DFT results

Q: What does PBEsol on rescaled r²SCAN geometries give for an isolated 1.07 nm thick (100) slab of Al₂Sc [Fd3̄m] (11 atomic layers, both faces Al-terminated, 300 K, current along the less conductive in-plane <110> axis) (remark: not checked against measurements)?
A: The ballistic Landauer conductance per width is 5.10 G₀/nm, the ballistic conductance per unit cross-sectional area is 0.370 ×10¹⁵ S/m², the area-normalized ballistic conductance relative to bulk is 0.680 and the conductivity relative to bulk at the same constant relaxation time is 0.415.

Q: What does PBEsol on rescaled r²SCAN geometries give for a free-standing 0.45 nm thick (0001) film of Re [P63/mmc] (2 atomic layers, 300 K, current along [1-100]) (remark: not checked against measurements)?
A: The ballistic conductance per unit width at E − EF = -0.2 eV is 7.48 G₀/nm, the ballistic conductance per unit width at E − EF = -0.1 eV is 7.71 G₀/nm, the ballistic conductance per unit width at E − EF = +0.1 eV is 9.16 G₀/nm and the ballistic conductance per unit width at E − EF = +0.2 eV is 8.49 G₀/nm.